| formula | symmetry | method | result |
|---|---|---|---|
| AgBiCuSbS₄ | Pmn2₁, No. 31 | r2SCAN+D4 | elastic shear modulus 19 GPa; Young's modulus E 49 GPa |
| Cu₃Zn₂SbO₆ | C2/m, No. 12 | the study of doping limits (r2SCAN, against HSE06's band edges) | VBM-referenced Fermi energy at the hole-doping limit -0.24 eV; n-type Fermi-level pinning position below the conduction band edge -0.02 eV |
| TaNbIr | Cmmm, No. 65 | DFT (r2SCAN) | formation energy -0.5 eV per atom |
| BeAl2C2 | P1 | DFT-PBEsol | elastic shear modulus 137 GPa; Young's modulus E 324 GPa |
| Ga₂Al₂GeSb₂Te | C2, No. 5 | r2SCAN+rVV10 | total magnetic moment per atom 0.0 Bohr magnetons per atom |
| Ca₂ZnO₃ | Cmc2₁, No. 36 | r2SCAN, without spin-orbit coupling, over all directions | average electron effective mass 0.43 m₀ |
| VCr₂C | Cmcm, No. 63 | DFT (r2SCAN) | total magnetic moment per atom 0.0 Bohr magnetons per atom |
| Ag₂₃PbHgO₄(PO₄)₇ | P1, No. 1 | r2SCANh | calculated density 6.76 g/cm³; formation energy ΔE_cp relative to the most competing phases 35 meV atom⁻¹ |